Computed values

CdAg2ZrS4 (I-4) (at the lattice parameters of CdAg2TiS4) was studied in PET-OMat-S (machine-learned potential) (remark: without LO-TO splitting), where its highest phonon wavenumber at q = 0 (without LO–TO splitting) equals 366 1/cm. Au3AgZn4 (R-3m) (at a pressure of 10 GPa) was studied in MACE-MPA-0 (machine-learned potential) (remark: without LO-TO splitting), where its highest phonon wavenumber at q = 0 (without LO–TO splitting) equals 177 1/cm. ordered Cd0.25Hg0.75F2 (Pm) was studied in PBEsol+D3(BJ), where its calculated electronic band gap equals 1.34 eV. Within DFT (PBEsol), SrMnCuP2 (I-4m2) (remark: not the ground state; without LO-TO splitting) is found to have a highest phonon wavenumber at q = 0 (without LO–TO splitting) of 326 1/cm. MgTiRuIr (F-43m) was studied in HSE06 hybrid DFT, where its mean atomic volume equals 14.4 A^3/atom. 2H-ScCuO2 (uniaxially strained by -3% along [1-100], zero transverse strain) was studied in HLE17, where its calculated electronic band gap equals 2.93 eV. Measurements on unstrained ScCuO2 (phase not stated) find a band gap of 3.5 eV. Within PET-OMAD-S (machine-learned potential), SrAl2P2 (P6_3/mmc) is found to have a G_H of 45.03 GPa, an E_VRH of 109.7 GPa, an elastic stiffness coefficient c11 of 128.0 GPa, an elastic stiffness coefficient c12 of 37.73 GPa, an elastic stiffness coefficient c13 of 32.91 GPa and an elastic stiffness coefficient c33 of 120.2 GPa. Ta3NbRh4In2 (Amm2) (+0.8% biaxial strain in the (010) plane) was studied in DFT (PBEsol), where its electronic density of states near the Fermi level (within about 0.2 eV) equals 0.808 states/eV per atom, its strain energy equals 1.608 meV atom⁻¹ and its average in-plane stress (tensile positive) equals 2.042 GPa. Within r²SCAN+rVV10, MgZrN2 (R-3m) ((0001) biaxial strain, ε = -1%) is found to have a strain energy of 4.048 meV atom⁻¹ and an average in-plane stress (tensile positive) of -5.509 GPa. PbHfO3 (R-3) was studied in r2SCAN meta-GGA, where its crystallographic density D_x equals 8.268 g/cc, its mean NN distance equals 2.120 Å, its a equals 5.498 Å and its ⟨d⟩ from the Pb site to its 6 NNs equals 2.982 Å. Within DFT (PBEsol), TaRh2Ga (I4/mmm) is found to have a bulk modulus B of 246 GPa. Within DFT (PBEsol), La2Ni4AsPN2 (Amm2) is found to have a bulk modulus B of 163 GPa. Pt2AuCu (P4/mmm) was studied in EAM (force field), where its softest optical mode frequency at q = 0 (negative if unstable) equals 95.59 1/cm. Within HSEsol, Sc2AsSe (P4/mmm) is found to have an electronic density of states near the Fermi level (within about 0.2 eV) of 0.310 states/eV per atom and a mean carrier speed at the Fermi energy of 7.644 10⁵ m/s. Within DFT (PBEsol), In7PAs6 (R3m) is found to have a softest optical mode frequency at q = 0 (negative if unstable) of 24.68 1/cm. TaVN2 (Pmma) was studied in HSE06 hybrid DFT (remark: doubtful: it includes the strain energy of another functional's geometry), where its formation energy per atom equals -1.02 eV per atom.